DFT results

CsGe<sub>2</sub>K (P23, No. 195) by r²SCAN -> magnetic moment 0.00 μ_B/atom